First-principles data

Task: estimate the DFT-PBE result for ordered Zr$_{0.25}$Ti$_{0.75}$O$_2$ in No. 10 ((100) in-plane biaxial strain of -1.5%) (remark: doubtful).
Answer: conduction-band effective mass 0.97 m0

Task: estimate the MACE-MPA-0 (machine-learned potential) result for ordered AlIn$_{0.5}$Ga$_{0.5}$Se$_3$ in No. 146.
Answer: V/N 22 Å³/atom

Task: estimate the DFT-PBE result for C3 Hf1 Ta2 in No. 12.
Answer: V/N 12 Å³/atom

Task: estimate the rev-vdW-DF2 result for Fe2CoNi in P4/mmm (-2.25% uniaxial strain along [100]).
Answer: net magnetization 1.7 μ_B/atom

Task: estimate the vdW-DF-cx result for a 2D sheet of F1 I1 Pb1 (isotropic in-plane strain of +0.75%) (remark: without LO-TO splitting).
Answer: maximum zone-center phonon frequency (no LO-TO splitting) 334 1/cm

Task: estimate the DFT-PBE result for WC-type NbN ((10$\bar{1}$0) in-plane biaxial strain of -1.6%) (remark: without LO-TO splitting).
Answer: maximum zone-center phonon frequency (no LO-TO splitting) 557 1/cm

Q: What does HSE06@PBE give for Mg1 S6 Zn5 in No. 25?
A: The computed minimum vertical band gap is 3.514 eV.

Q: What does DFT-PBE give for NbMnP in Pnma?
A: The V/N is 13 Å³/atom.

Task: estimate the DFT-PBEsol result for Ag3 Cu3 Sn2 in No. 187 (under uniaxial strain of +1.2% in the [1$\bar{1}$00] direction).
Answer: D(E) averaged from about 0.2 eV below to about 0.2 eV above E$_F$ 0.261 states/eV per atom, E(ε) − E(0) 0.647 meV per atom and tension-positive uniaxial stress 1.063 GPa

Q: What does SCAN give for C1 Ge2 Pb1 in No. 156?
A: The D(E) averaged from about 0.2 eV below to about 0.2 eV above E$_F$ is 0.452 states/eV per atom and the mean Fermi speed is 7.350 10⁵ m/s.

Q: What does PBE+D3(BJ)+U give for RbMg2AsS in I-4m2 (remark: without LO-TO splitting)?
A: The maximum zone-center phonon frequency (no LO-TO splitting) is 416 1/cm.

Q: What does DFT-PBE give for Hf1 O6 Si1 Sn1 in No. 3?
A: The ΔH$_f$ is -2.5 eV per atom.

Q: What does GW (G0W0 from PBE) give for ordered InGa$_{0.5}$Al$_{0.5}$O$_3$ in No. 146?
A: The computed minimum vertical band gap is 3.864 eV.

Q: What does DFT-PBE give for As5 Ca4 Ni1 Pd4 in No. 63?
A: The ΔH$_f$ is -0.9 eV per atom.

Task: estimate the DFT-PBEsol result for a sheet of Pt2SSe3 (-1% biaxial strain in its plane) (remark: doubtful).
Answer: electron affinity 4.2 eV

Q: What does EAM (force field) give for Ag1 Ta4 in No. 139 (remark: without LO-TO splitting)?
A: The maximum zone-center phonon frequency (no LO-TO splitting) is 156 1/cm.

Q: What does DFT-PBE give for C1 Si1 in No. 44?
A: The D(E) averaged from about 0.2 eV below to about 0.2 eV above E$_F$ is 0.220 states/eV per atom.

Task: estimate the DFT-PBEsol result for Cu4 Mg1 O5 in No. 186.
Answer: density 5.280 g/cm³, mean nearest-neighbour distance 1.925 Å, cell length a 3.159 Å, c-axis lattice parameter 26.09 Å and mean bond length between the Cu site and its 4 nearest neighbours 1.942 Å

Task: estimate the PBE+D3(BJ) result for Re1 Se4 W1 in No. 187 (at 0.5 GPa).
Answer: D(E) averaged from about 0.2 eV below to about 0.2 eV above E$_F$ 0.551 states/eV per atom, spin polarisation in the vicinity of the Fermi level 7.42 % and highest spin moment of any atom 0.245 μB

Q: What does PBE+D3(BJ) give for Ge1 N4 Si2 in No. 9?
A: The computed minimum vertical band gap is 3.322 eV.

Task: estimate the DFT-PBEsol result for BaHg2Si2Te7 in Pc.
Answer: average distance from the Te site to its first coordination shell 2.593 Å

Task: estimate the rev-vdW-DF2+U result for Ba2 Fe1 O6 Ta1 in No. 123 (remark: not the ground state).
Answer: highest spin moment of any atom 4.282 μB

Q: What does PBE+D3(BJ) give for Ni1 S4 V1 in No. 187?
A: The V/N is 16 Å³/atom.

Task: estimate the revPBE result for Si4 Ta1 Zr1 in No. 38.
Answer: ΔH$_f$ -0.4 eV per atom